Simulation summary

* clean tungsten (110) surface, reaction HfCl4 → HfCl3* + Cl* at a full inhibitor layer of bis(dimethylamino)dimethylsilane (bound by SiMe2(NMe2)2 → SiC4H12N* + C2H6N*; 1.3 per nm²), less one molecule per cell,, 1.48 nm² surface unit cell: r²SCAN+rVV10 Bader charge of the reacting W atom at the transition state -0.01 e, Bader charge of the reacting Hf atom at the transition state 1.83 e, Bader charge of the reacting Cl atom at the transition state -0.68 e